Formula  Symmetry  Case  Theory  Calculated smallest direct gap [eV]  Energy relative to the unstrained cell [meV/atom]  Uniaxial stress, positive in tension [GPa]
HfTiMo2O10  P-1  +2.4% [001] uniaxial strain  DFT-HSE06  3.738  6.396  5.394